According to GAM, cubic HfCrRuAl (F-43m) has a maximum site-projected spin moment of 3.026 μB.

At the hybrid DFT (HSE06) level, the (001) surface of VTaO4 (P21/c) (7.5 Å film) shows a maximum site-projected spin moment of 1.646 μB.